HSE run on rock-salt InN (space group Fm-3m), on the lattice of ScN finished: computed lowest direct bandgap = 2.970 eV; vs measured: unstrained InN (P63mc): band gap 0.7 eV (300 K, direct)
WC run on α-lithium metagallate (space group R-3m, #166), under uniaxial strain of -1.2% in the [11-20] direction finished: computed lowest direct bandgap = 4.177 eV; vs measured: unstrained LiGaO2 (orthorhombic, Pna21): band gap 5.6 eV